Task: estimate the r²SCAN+rVV10 result for C30H24N4O2 in P1.
Answer: density of states effective mass for electrons 7.3 mₑ, N_C (300 K) 4.9e+20 cm^-3, spacing of the two lowest CBs 0.47 eV, effective mass of holes 14 mₑ, hole DOS effective mass 9.0 mₑ and hole effective density of states (Nv) at room temperature 6.8e+20 cm^-3

Task: estimate the r²SCAN result for V5Ru6Ir in Immm.
Answer: minimum V–Ru interatomic distance 2.47 Å and minimum V–Ir interatomic distance 2.65 Å

Q: What does r²SCAN give for Pt7BiSb2 in I4/mmm?
A: The free-carrier plasma frequency is 3.59 eV, the √⟨v_F²⟩ is 5.85 ×10⁵ m/s, the bulk resistivity × electron mean free path is 23.7 ×10⁻¹⁶ Ω m², the minimum unscreened plasma frequency is 3.33 eV, the maximum Drude plasma frequency is 3.72 eV and the resistivity–mean free path product along the best axis is 21.9 ×10⁻¹⁶ Ω m².

Task: estimate the r²SCAN result for NiInCr4S8 in F-43m.
Answer: elastic stiffness constant C11 138 GPa, elastic stiffness constant C12 64.3 GPa and elastic stiffness constant C44 44.5 GPa

Q: What does r²SCAN give for TiVP2 in P-3m1?
A: The free-carrier plasma energy without interband screening is 2.64 eV, the lowest plasmon excitation energy is 20.07 eV, the absorptance averaged over the solar spectrum in the opaque limit is 49 %, the luminous transmittance T_lum for a 10 nm thin film is 29 % and the mean interband ε″ (800–2500 nm) is 33.

Q: What does r²SCAN+rVV10 give for Cs2InI5 in I4mm?
A: The conduction-band effective mass is 0.45 mₑ.

Task: estimate the r²SCAN+U+rVV10 result for Mn3VI8 in R-3m.
Answer: Mn 3d PDOS per atom integrated over occupied states 5.2, occupied Mn 3d band center relative to the valence band maximum -4.18 eV, V 3d PDOS per atom integrated over occupied states 3.7, occupied V 3d band center relative to the valence band maximum -0.82 eV, I 5p PDOS per atom integrated over occupied states 5.5 and occupied I 5p band center relative to the valence band maximum -2.33 eV

Q: What does r²SCAN give for YScRhPd in F-43m?
A: The Im ε_inter at ħω = 0.5 eV is 43, the Im ε_inter at ħω = 0.75 eV is 39, the Im ε_inter at ħω = 1 eV is 23, the Im ε_inter at ħω = 1.25 eV is 13, the Im ε_inter at ħω = 1.5 eV is 11 and the Im ε_inter at ħω = 2 eV is 9.2.

Q: What does r²SCAN+rVV10 give for LaYGeS in R3m?
A: The mean interband ε″ (800–2500 nm) is 15.

Q: What does r²SCAN+rVV10 give for Rb2InSb2 in C2/m?
A: The V/N is 37.3 Å^3/atom.

Task: estimate the r²SCAN result for ThBeSn in P63/mmc.
Answer: V/N 22.6 Å^3/atom

Task: estimate the r²SCAN+rVV10 result for C18H12N2O4Zn in P-1.
Answer: elastic stiffness constant C44 6.4 GPa, elastic stiffness constant C55 19.4 GPa, elastic stiffness constant C66 5.9 GPa, elastic stiffness constant C14 1.8 GPa, elastic stiffness constant C15 -9.7 GPa and elastic stiffness constant C16 1.4 GPa

Q: What does r²SCAN+rVV10 give for TlScSn2Cl8 in P-1?
A: The formation enthalpy is -1.63 eV atom⁻¹.

Task: estimate the r²SCAN result for Ni2PdPtGe2 in P4mm.
Answer: absorption cross section per unit volume of a small sphere in water from 400 to 700 nm 16 μm²/μm³ and absorption cross section per unit volume of a small sphere in water from 700 to 1350 nm 4.7 μm²/μm³

Q: What does r²SCAN+rVV10 give for C4H3N3 in Pc?
A: The hole effective mass along b is 6.3 mₑ, the hole effective mass perpendicular to the bc plane is 14 mₑ and the m_h* along c is 37 mₑ.

Task: estimate the r²SCAN+rVV10 result for CeP2O6F2 in P-3m1.
Answer: density of states effective mass for electrons 48 mₑ, N_C (300 K) 8.3e+21 cm^-3, spacing of the two lowest CBs 0.07 eV, effective mass of holes 2.5 mₑ, hole DOS effective mass 2.7 mₑ and hole effective density of states (Nv) at room temperature 1.1e+20 cm^-3

Task: estimate the r²SCAN result for K2AlF5·H2O in Cmcm.
Answer: K 3p PDOS per atom integrated over occupied states 6.0, occupied K 3p band center relative to the valence band maximum -10.01 eV, Al 3p PDOS per atom integrated over occupied states 0.5, occupied Al 3p band center relative to the valence band maximum -3.82 eV, O 2p PDOS per atom integrated over occupied states 5.1 and occupied O 2p band center relative to the valence band maximum -2.10 eV

Q: What does r²SCAN+rVV10 give for Ac2NBr3 in Ibam?
A: The energy spacing of the two uppermost valence bands is 0.04 eV.

Task: estimate the r²SCAN result for Ca2Mo3As3 in P-6m2.
Answer: bulk modulus B 79 GPa

Task: estimate the r²SCAN result for La2MgIr4Ga3 in P-4m2.
Answer: mean net atomic charge of La from Bader analysis 1.65 e, mean net atomic charge of Mg from Bader analysis 1.54 e, mean net atomic charge of Ir from Bader analysis -1.47 e and mean net atomic charge of Ga from Bader analysis 0.35 e

Task: estimate the r²SCAN result for LaMg2Pd4Al in R-3m.
Answer: shear modulus of elasticity 24.4 GPa, Young's modulus (Y) 67.0 GPa, Poisson's coefficient ν 0.37, density 7.20 g cm⁻³, hydrostatic bulk modulus 88.2 GPa and Ranganathan–Ostoja-Starzewski anisotropy index 0.38

Task: estimate the r²SCAN result for Ru3Si in P4/mmm.
Answer: Ru 4d PDOS per atom integrated over occupied states 7.3, centre of gravity of the occupied Ru 4d states with respect to the Fermi energy -3.14 eV, Si 3p PDOS per atom integrated over occupied states 2.6 and centre of gravity of the occupied Si 3p states with respect to the Fermi energy -5.28 eV

Q: What does r²SCAN give for Na2PSeS2 in C2/m?
A: The computed band-gap energy is 2.92 eV.

Q: What does r²SCAN give for Cu2Au2In in C2/m?
A: The free-carrier plasma frequency is 8.25 eV, the √⟨v_F²⟩ is 11.9 ×10⁵ m/s, the bulk resistivity × electron mean free path is 8.92 ×10⁻¹⁶ Ω m², the minimum unscreened plasma frequency is 7.99 eV, the maximum Drude plasma frequency is 8.61 eV and the resistivity–mean free path product along the best axis is 8.37 ×10⁻¹⁶ Ω m².

Task: estimate the r²SCAN+rVV10 result for YAuBi2 in I4/mmm.
Answer: free-carrier plasma frequency 4.48 eV, √⟨v_F²⟩ 7.15 ×10⁵ m/s, bulk resistivity × electron mean free path 20.0 ×10⁻¹⁶ Ω m², minimum unscreened plasma frequency 2.68 eV, maximum Drude plasma frequency 5.15 eV and resistivity–mean free path product along the best axis 16.1 ×10⁻¹⁶ Ω m²

Task: estimate the r²SCAN result for YScPd4Al2 in P-6m2.
Answer: electric field gradient (EFG) V_zz at aluminum nuclei 3.33 ×10²¹ V/m², Al-site field-gradient asymmetry parameter 0.00, unsigned quadrupole coupling constant (QCC) of Al 11.8 MHz and Al NQR frequency ν_NQR (highest line) 3.55 MHz

Q: What does r²SCAN give for PtTl2 in I4/mcm?
A: The average Bader volume per Pt atom is 21.1 Å^3 and the average Bader volume per Tl atom is 23.3 Å^3.

Q: What does r²SCAN give for V12CoSi3 in Pmmm?
A: The spectral extent of optical hyperbolicity is 0.00 eV and the mean interband ε″ (800–2500 nm) is 63.

Task: estimate the r²SCAN result for HfPdGa in P-62c.
Answer: bulk modulus B 158 GPa

Q: What does r²SCAN give for RhPd in R-3m?
A: The electric field gradient (EFG) V_zz at rhodium nuclei is 1.76 ×10²¹ V/m², the Rh-site field-gradient asymmetry parameter is 0.00, the electric field gradient (EFG) V_zz at palladium nuclei is 2.47 ×10²¹ V/m², the Pd-site field-gradient asymmetry parameter is 0.00, the unsigned quadrupole coupling constant (QCC) of Pd is 39.4 MHz and the Pd NQR frequency ν_NQR (highest line) is 11.8 MHz.

Q: What does r²SCAN give for Ce2Pt8P in Amm2?
A: The Ce local moment is 0.91 μ_B.

Task: estimate the HSE06 result for MgHg2S3 in Imm2.
Answer: computed band-gap energy 1.54 eV